When gaseous Ta(CF3)F4 (name: tetrafluoro(trifluoromethyl)tantalum) is calculated with ωB97M-V//ωB97X-D3(BJ) (remark: not checked against measurements; probably too low, as the hole spreads too widely), the ionization energy without geometry relaxation is 12.08 eV.

When gaseous MoCl4Br (name: bromotetrachloromolybdenum) is calculated with ωB97M-V//ωB97X-D3(BJ) (remark: not checked against measurements; unsure, as CCSD(T) disagrees), the ionization energy without geometry relaxation is 9.46 eV.

We ran r²SCAN-D4//ωB97X-D3(BJ) on gaseous AsMe2(NEt2) (name: (diethylamino)dimethylarsine) (remark: not checked against measurements) and found that its ionization energy without geometry relaxation is 7.55 eV and its adiabatic IE is 6.86 eV.

When gaseous Hf(CF3)(NMe2)3 (name: tris(dimethylamido)(trifluoromethyl)hafnium) is calculated with PBE0-D3(BJ)//ωB97X-D3(BJ) (remark: not checked against measurements), the ionization energy without geometry relaxation is 7.91 eV and the adiabatic ionization energy (rearranged cation) is 5.92 eV.

When gaseous Cr(C2Me2)(CO)4 (name: (2-butyne)tetracarbonylchromium) is calculated with r²SCAN-D4//ωB97X-D3(BJ) (remark: not checked against measurements), the ionization energy without geometry relaxation is 7.72 eV, the adiabatic IE is 7.60 eV, the vertical EA is 0.79 eV, the EA (adiabatic) is 1.26 eV and the vertical detachment energy (VDE) of the anion is 1.68 eV.

We ran r²SCAN-D4//ωB97X-D3(BJ) on gaseous Mg(OH)(Me-amd) (name: (N,N'-dimethylacetamidinato)(hydroxo)magnesium) (remark: not checked against measurements) and found that its ionization energy without geometry relaxation is 7.58 eV and its adiabatic IE is 7.39 eV.

We ran r²SCAN-D4//ωB97X-D3(BJ) on gaseous NbF4(OtBu) (name: (tert-butoxo)tetrafluoroniobium) (remark: not checked against measurements) and found that its ionization energy without geometry relaxation is 11.07 eV, its IE_ad (cation made up of loosely associated fragments) is 9.77 eV, its vertical EA is 0.43 eV, its EA (adiabatic) is 1.14 eV and its vertical detachment energy (VDE) of the anion is 1.73 eV.

When gaseous Mn(NH2)(CO)3 (name: amidotricarbonylmanganese) is calculated with ωB97M-V//ωB97X-D3(BJ) (remark: not checked against measurements), the ionization energy without geometry relaxation is 8.23 eV and the vertical EA is 1.05 eV.

When gaseous GaMe2(OAc) (name: (acetato)dimethylgallium) is calculated with CCSD(T)//ωB97X-D3(BJ) (remark: not checked against measurements), the ionization energy without geometry relaxation is 10.04 eV and the adiabatic IE is 9.04 eV.

When gaseous SbMe2(NEt2) (name: (diethylamido)dimethylantimony) is calculated with ωB97M-V//ωB97X-D3(BJ) (remark: not checked against measurements), the ionization energy without geometry relaxation is 7.60 eV and the adiabatic IE is 7.10 eV.

When gaseous VCl3(OtBu) (name: (tert-butoxo)trichlorovanadium) is calculated with PBE0-D3(BJ)//ωB97X-D3(BJ) (remark: not checked against measurements), the ionization energy without geometry relaxation is 8.62 eV, the adiabatic IE is 8.21 eV, the vertical EA is 2.54 eV, the EA (adiabatic) is 3.17 eV and the vertical detachment energy (VDE) of the anion is 3.69 eV.

We ran B2GP-PLYP-D3(BJ)//ωB97X-D3(BJ) on gaseous PMe2(NiPr2) (name: (diisopropylamino)dimethylphosphine) (remark: not checked against measurements) and found that its ionization energy without geometry relaxation is 7.73 eV and its adiabatic IE is 6.91 eV.